CsLiSO4 (F-43m) / WC (remark: doubtful: it includes the strain energy of another functional's geometry) / formation energy from the elements: -1.9 eV/atom
orthorhombic Co₂C (Pnnm), -1.2% strain applied along the [100] axis / HSE06 hybrid DFT / calculated bandgap: 0.0 eV
tetragonal TaHfW₃ (I4mm), cell parameters taken from TaNbW₃ / rMS-RPBEl / density of electronic states g(E) within roughly 0.2 eV on either side of the Fermi level: 0.804 states/eV per atom
cubic CsRbNaAlH₆ (F4̄3m), +1% biaxial strain parallel to (001) / PET-MAD-S 1.6 (machine-learned potential) / E_strain: 0.399 meV per atom / mean in-plane normal stress in the tension-positive convention: 0.419 GPa